DFT results

DFT (PBE) predicts that the (11-20) surface of WSiC2 (P3m1) (9.3 Å film) has a surface energy of 2.0 J m-2. DFT-LDA predicts that the (010) face of TiGeSi (Fdd2, No. 43) (4.3 Å thin film) has a surface energy of 1.9 J m-2. EAM (force field) gives the (100) face of Ta2WMo2 (C2/m, No. 12) (19.4 Å thin film) a surface energy of 2.4 J m-2. DFT-LDA gives the (110) face of CsCl-type ZrRu (4.6 Å thin film) (remark: doubtful: it includes the strain energy of another functional's geometry) a surface energy of 2.2 J m-2. r2SCAN meta-GGA predicts that the (11-20) face of HfZrCN (P3m1, No. 156) (9.6 Å thin film) (remark: doubtful: it includes the strain energy of another functional's geometry) has a surface energy of 2.9 J m-2. DFT (PBEsol) gives the (11-20) surface of MgO2 (R-3m) (4.8 Å film) a surface energy of 1.6 J m-2. PET-OMat-S (machine-learned potential) predicts that the (110) surface of FeCo2Ni2 (I4/mmm) (5.3 Å film) has a surface energy of 2.5 J m-2. DFT-LDA predicts that the (11-20) face of TiSi3C4 (P3m1, No. 156) (6.3 Å thin film) (remark: doubtful: it includes the strain energy of another functional's geometry) has a surface energy of 2.5 J m-2. PET-OMat-S (machine-learned potential) gives the (11-20) face of NaBiSe2 (R3m, No. 160) (9.8 Å thin film) a surface energy of 0.1 J m-2. DFT (PBEsol) predicts that the (100) face of W2Co2BAs (Pmn21, No. 31) (3.4 Å thin film) has a surface energy of 2.7 J m-2. CHGNet 0.3.0+D3(BJ) (machine-learned potential) predicts that the (11-20) surface of Ga3AlAs4 (P3m1) (8.1 Å film) has a surface energy of 0.5 J m-2. SevenNet-0 (machine-learned potential) predicts that the (010) face of Sc2TiSiO7 (Cm, No. 8) (4.3 Å thin film) has a surface energy of 1.3 J m-2. PET-MAD-S 1.6 (machine-learned potential) predicts that the (100) face of Li2Sn5 (P4/mbm, No. 127) (5.1 Å thin film) has a surface energy of 0.4 J m-2. DFT (PBE) predicts that the (10-10) surface of RuCu2Al6 (P-3m1) (10.6 Å film) has a surface energy of 1.5 J m-2. RPBE predicts that the (11-20) face of ordered In0.5Ga0.5N (P3m1, No. 156) (5.0 Å thin film) (remark: doubtful: it includes the strain energy of another functional's geometry) has a surface energy of 1.2 J m-2. DFT (PBEsol) predicts that the (100) face of Nb3B2 (P4/mbm, No. 127) (12.4 Å thin film) (remark: doubtful: it includes the strain energy of another functional's geometry) has a surface energy of 3.4 J m-2. DFT (PBEsol) predicts that the (001) face of LiGe (I41/amd, No. 141) (11.4 Å thin film) has a surface energy of 0.5 J m-2. Experiment gives Cu (Fm-3m) a mean surface energy of 1.65 J/m² (solid-vapour). LDA (VWN) gives the (11-20) face of hcp Cu (7.7 Å thin film) (remark: doubtful: it includes the strain energy of another functional's geometry) a surface energy of 2.1 J m-2. DFT (PBE) gives the (110) surface of TaVRu2 (P4/mmm) (6.2 Å film) (remark: doubtful: it includes the strain energy of another functional's geometry) a surface energy of 2.6 J m-2. PW91 predicts that the (11-20) surface of Sn5S2Se3 (R-3m) (8.4 Å film) (remark: doubtful: it includes the strain energy of another functional's geometry) has a surface energy of 0.2 J m-2. When SiO2 (quartz, P3121) is measured, the mean surface energy is 0.78 J/m² (powder). DFT-LDA predicts that the (0001) face of α-quartz SiO2 (P3121, No. 152) (7.3 Å thin film) (remark: doubtful: it includes the strain energy of another functional's geometry) has a surface energy of 2.5 J m-2. r2SCAN meta-GGA predicts that the (100) surface of GaAl2As3 (I-4m2) (10.0 Å film) (remark: doubtful: it includes the strain energy of another functional's geometry) has a surface energy of 0.8 J m-2. DFT (PBEsol) gives the (11-20) face of Cs4RhCuC4 (P-3m1, No. 164) (8.4 Å thin film) a surface energy of 0.3 J m-2. SevenNet-l3i5+D3(BJ) (machine-learned potential) gives the (100) surface of YSc2In2N5 (C2/m) (4.7 Å film) a surface energy of 2.2 J m-2.